Computed values

r2SCAN on HSE06 geometries run on wurtzite gallium nitride, substitutional titanium impurity at the gallium site (Ti_Ga), charge 0, spin 1/2, about Cs symmetry, nucleus: Ga with 4 N at 1.94 to 1.95 Å, 3.2 Å from the atom with the most spin, mean of 2 alike (remark: the isotropic part lacks core polarization; in a test radical the isotropic part was over 25% off the all-electron value) finished: gallium-69 contact hyperfine constant = 72.6 MHz, axial hyperfine coupling constant b of ⁶⁹Ga (with A∥ = a + 2b) = 2.14 MHz